[r2SCAN] Nb6Co16Si7 G phase, (1 0 0) surface plane, Nb-terminated, with 4 Co beneath: vacuum work function = 4.38 eV
[r2SCAN] δ-WN (P-6m2), (10-11) surface, ending in N over W: vacuum work function = 4.44 eV; vs measured: WN (phase not stated): work function = 5 eV (capacitor top electrode material)
[r2SCAN] YbRh2Si2 (I4/mmm, #139), (1 0 1) surface plane, terminated by half a plane of Yb, with Rh beneath: vacuum work function = 3.11 eV
[r2SCAN] ordered Fe3Ge0.5Si0.5 (P4/mmm, #123), (1 0 1) surface plane, terminated by 2 Fe, with 2 Fe and GeSi beneath: vacuum work function = 4.15 eV
[r2SCAN] Ti2WO6 (P-31m), (10-10) surface, ending in TiO2 over WO2: vacuum work function = 3.12 eV
[r2SCAN] Ag3FeF8 (P1, #1), (0 1 0) surface plane, F-terminated, with F and Fe beneath: vacuum work function = 7.23 eV
[r2SCAN] ErPtBi (F-43m, #216), (1 1 1) surface plane, Er-terminated, with Pt beneath: vacuum work function = 3.14 eV
[r2SCAN] Fe2MnGa (P4/mmm, #123), (0 0 1) surface plane, terminated by 2 Fe, with MnGa beneath: vacuum work function = 4.58 eV
[r2SCAN] Mg2AuAl (P63/mmc, #194), (10-10) surface plane, terminated by 2 Al, with Mg2Au beneath: vacuum work function = 4.16 eV
[r2SCAN] SrIrIn4 (Pmma, #51), (1 0 1) surface plane, In-terminated, with Sr beneath: vacuum work function = 3.80 eV
[r2SCAN] InCr2Se4 (Fd-3m), (311) surface, ending in Se over Se, In, 2 Cr (out of 3 Cr) and In: vacuum work function = 4.65 eV
[r2SCAN] SrMo6Se4S4 (P1, #1), (1 0 0) surface plane, terminated by half a plane of Sr, with Se beneath: vacuum work function = 3.88 eV
[r2SCAN] CaCu2Ge2 (I4/mmm, #139), (1 0 3) surface plane, Cu-terminated, with Ge beneath: vacuum work function = 3.97 eV
[r2SCAN] NbV2O7 (Pa-3, #205), (1 1 1) surface plane, terminated by 3 O, with V beneath: vacuum work function = 5.72 eV
[r2SCAN] Ti2NbBi (P4/mmm, #123), (0 0 1) surface plane, Bi-terminated, with Ti beneath: vacuum work function = 4.29 eV
[r2SCAN+rVV10] Y6Se5 (C2/m, #12), (0 0 1) surface plane, terminated by 3 Y, with 3 Se beneath: vacuum work function = 3.81 eV
[r2SCAN] ZnTi3N2 (P63/mmc, #194), (10-11) surface plane, Ti-terminated, with N, Zn (out of ZnN), Ti, Ti, Ti, N (out of ZnN) and N beneath: vacuum work function = 3.34 eV
[r2SCAN] Ti2Pt2AlSb (I-42d, #122), (0 0 1) surface plane, Ti2AlSb-terminated, with 2 Pt beneath: vacuum work function = 3.85 eV
[r2SCAN+rVV10] ordered AgTe1.5S0.5 (Cc, #9), (1 0 0) surface plane, Ag-terminated, with AgTe beneath: vacuum work function = 4.99 eV
[r2SCAN] Lu6FeSb2 (P-62m), (11-20) surface, ending in Lu over 2 Lu: vacuum work function = 3.13 eV
[r2SCAN] Bi2Nb3S6 (P63/mcm, #193), (10-11) surface plane, terminated by S (out of BiS2), with Nb, half a plane of S, BiS (out of BiS2) and Nb beneath: vacuum work function = 4.47 eV
[r2SCAN] ThCr2Si2-type HoIr2Si2, (1 0 1) surface plane, Ir-terminated, with Si beneath: vacuum work function = 5.10 eV
[r2SCAN] Ba3CaIr2O9 (P-3m1, #164), (10-10) surface plane, terminated by 2 O, with BaIr beneath: vacuum work function = 4.86 eV
[r2SCAN] Sc5SeS5 (C2/m), (010) surface, ending in Sc5SeS5 over Sc5SeS5: vacuum work function = 3.15 eV